1. amorphous SiO2 with 4.1 OH per nm², band of the antisymmetric C-H stretch of CH2 bonded to C and Si (mixed with the antisymmetric C-H stretch of CH2 bonded to two C; one mode per cell) at the reacting site after the step O-H* + O-Si(nPr)Cl2* → (O)2Si(nPr)Cl* + HCl (earlier: Si(nPr)Cl3 binds at O-H and loses Cl as HCl), 1.5 nm² cell: PBEsol (remark: not checked against measurements; one small patch, and a learned potential made the glass; the product may have lower forms) infrared intensity I⊥ (per cell, field perpendicular to the surface plane) 0.0 km/mol